Computed values

With HSE, we obtain for Hf$_{2}$Rh$_{6}$C (Fm$\bar{3}$m) an electronic density of states near the Fermi level (within about 0.2 eV) of 0.531 states/eV per atom.
With vdW-DF3-opt1, we obtain for a (11-20) film of SrRh2Zn (about 11 Å thick (on the ordered crystal's own axes)) an electronic density of states near the Fermi level (within about 0.2 eV) of 0.928 states/eV per atom.
Calculations on TiCoAgAl (P4mm) with SOGGA yield an electronic density of states near the Fermi level (within about 0.2 eV) of 0.924 states/eV per atom and a Fermi velocity averaged over the Fermi surface of 2.421 10⁵ m/s.
With r²SCAN, we obtain for MnFe$_{3}$Co$_{2}$ (Cmmm) an electronic density of states near the Fermi level (within about 0.2 eV) of 0.518 states/eV per atom, an electron spin polarization in an energy window around E$_{F}$ of -43.75 % and a largest local magnetic moment (spin contribution) of 3.244 Bohr magnetons.
Calculations on a (100)-oriented film of Fe$_{4}$Pt$_{2}$Pd$_{2}$Ni (film thickness ~11 Å, plane indexed on the ordered lattice) with rMS-RPBEl yield an electronic density of states near the Fermi level (within about 0.2 eV) of 0.741 states/eV per atom, an electron spin polarization in an energy window around E$_{F}$ of -46.28 % and a largest local magnetic moment (spin contribution) of 3.159 Bohr magnetons.
With HSE, we obtain for a (100)-oriented film of SrIn$_{2}$Bi (around 10 Å in thickness, indices relative to the ordered structure's axes, outermost In exchanged for Tl) (remark: doubtful) an electronic density of states near the Fermi level (within about 0.2 eV) of 0.310 states/eV per atom.
With r²SCAN, we obtain for Ga2AlN2As (Imm2) an electronic density of states near the Fermi level (within about 0.2 eV) of 0.073 states/eV per atom.
With GGA-PBEsol, we obtain for the (101) facet of TaAl (I4$_{1}$/amd) (t$_{film}$ = 10.7 Å) an electronic density of states near the Fermi level (within about 0.2 eV) of 0.671 states/eV per atom.